Computed values

compound, symmetry, functional, formation energy referenced to the P-6m2 phases of In2SeS and Ga2SeS [meV per atom]
InGaSeS, P3m1, PET-OMat-S+D3(BJ) (machine-learned potential), 28.66